Task: estimate the r²SCAN result for a neutral rhodium monovacancy in B1 Pt2 Rh1 [Pmmn, no. 59] (supercell size: 32 atoms, reference: pure elements).
Answer: formation energy 1.09 eV

Task: estimate the PBEsol result for a neutral lithium-on-zirconium antisite in Li1 Rh1 Sn1 Zr1 [F-43m, no. 216] (supercell size: 32 atoms, reference: pure elements).
Answer: formation energy 2.08 eV

Task: estimate the PBEsol result for a neutral H interstitial in Mg2OS [Pmmn] (32-atom cell, from the pure elements).
Answer: formation energy 3.19 eV

Task: estimate the rev-vdW-DF2 result for the neutral sulfur self-interstitial in tungstenite (WS₂) [P6₃/mmc, no. 194] (W-rich case, periodic cell with 24 atoms) (remark: doubtful: the cells may differ in a second way, such as a distortion that only some of them made, so their differences needn't come from the stated change).
Answer: formation energy 4.28 eV